Computed values

[hybrid DFT (HSE06)] zirconium cobalt germanide Zr3CoGe2 (space group Pnma, orthorhombic) (remark: doubtful: it includes the strain energy of another functional's geometry): energy of formation = -0.70 eV/atom